r²SCAN+rVV10 predicts that Ba₈RhAu₂ [C2/m] has a volume per atom of 50 Å^3/atom.
r²SCAN gives Y₄AsP₃ [Cmmm] an EFG Vzz (As) of 0.20 ×10²¹ V/m², a ηQ(As) of 0.18, an unsigned quadrupole coupling constant (QCC) of As of 1.54 MHz and a highest zero-field quadrupole resonance frequency of the As nuclei of 0.773 MHz.
r²SCAN gives V₂RuIr [P2₁/m] a number of electrons in occupied 3d states per V atom of 3.8, a barycentre of the filled part of the V 3d band referenced to the Fermi energy of -2.35 eV, a number of electrons in occupied 4d states per Ru atom of 7.3, a barycentre of the filled part of the Ru 4d band referenced to the Fermi energy of -3.01 eV, a number of electrons in occupied 5d states per Ir atom of 7.9 and a barycentre of the filled part of the Ir 5d band referenced to the Fermi energy of -3.66 eV.
r²SCAN predicts that YPd2Au6 [C2/m] has a product of resistivity and electron mean free path along the least favourable axis of 20.0 ×10⁻¹⁶ Ω m².
r²SCAN gives La₃Sc [I4/mmm] a Drude plasma energy ħΩ_p of 3.69 eV, a vF,rms of 3.87 ×10⁵ m/s, a ρλ of 14.7 ×10⁻¹⁶ Ω m², a lowest Drude plasma frequency of 3.51 eV, a Drude plasma energy (maximum over directions) of 3.78 eV and a ρλ product along the best axis of 13.7 ×10⁻¹⁶ Ω m².
r²SCAN+rVV10 gives UIBr6 [C2/m] a number of electrons in occupied 6d states per U atom of 2.5, a number of electrons in occupied 5f states per U atom of 2.8, an occupied U 5f band centre relative to the VBM of -0.85 eV, a number of electrons in occupied 5p states per I atom of 4.8, an occupied I 5p band centre relative to the VBM of -1.18 eV and a number of electrons in occupied 4p states per Br atom of 5.1.
r²SCAN+U predicts that Sr₂FeTiO₆ [Fm-3m] has an interband contribution to ε2 at 3 eV of 1.7 and an interband contribution to ε2 at 5 eV of 4.9.
r²SCAN predicts that CaBePu₂N₄ [Cmcm] has an average net Bader charge per Ca atom of 1.52 e, an average net Bader charge per Be atom of 1.68 e, an average net Bader charge per Pu atom of 1.99 e and an average net Bader charge per N atom of -1.80 e.
r²SCAN predicts that the 99Ru Mössbauer spectrum of LaY2Ru2 [P4/mbm] has a Ru IS vs. Ru metal of -0.04 mm/s, a Ru quadrupole coupling constant of -0.39 mm/s, an EFG Vzz (Ru) of -5.02 ×10²¹ V/m² and a ηQ(Ru) of 0.47.
r²SCAN gives Sc₇Au₂S₂ [Imm2] a DOS at the Fermi level (SOC included) of 0.61 per eV per atom.
r²SCAN predicts that Ca₂Rh₄PdSb₃ [P-4m2] has an interband contribution to ε2 at 0.5 eV of 51, an interband contribution to ε2 at 0.75 eV of 36, an interband contribution to ε2 at 1 eV of 33, an interband contribution to ε2 at 1.25 eV of 30, an interband contribution to ε2 at 1.5 eV of 23 and an interband contribution to ε2 at 2 eV of 14.
HSE predicts that Mg₂BeCl₆ [C2/c] has a computed lowest direct bandgap of 6.84 eV and a computed band gap with SOC of 6.78 eV.
r²SCAN predicts that La₂CuSi₃ [Fmmm] (remark: metallic, and in good metals electrons carry most of the heat) has a B/G of 1.36, a compressional wave velocity of 5.81 km s⁻¹, a transverse acoustic velocity of 3.54 km s⁻¹, a Debye sound velocity vD of 3.91 km s⁻¹, a ΘD of 419 K and a minimum lattice thermal conductivity of 0.93 W/m·K.
r²SCAN predicts that Tb2Ru2O7 [Fd-3m] has a modulus of rigidity (G) of 96.2 GPa, a Young's modulus of 251 GPa, a Poisson ratio of 0.30, a D_calc of 7.97 g/cm3, a hydrostatic bulk modulus of 212 GPa and a universal elastic anisotropy index of 0.00.
HSE predicts that K₂LiLuCl₆ [Fm-3m] has a computed energy band gap of 6.5 eV.
r²SCAN predicts that Pd₇Ag₅ [Pmm2] has an Ag–Ag nearest-neighbor distance of 2.76 Å, a Pd–Pd nearest-neighbor distance of 2.77 Å and a minimum Pd–Ag interatomic distance of 2.80 Å.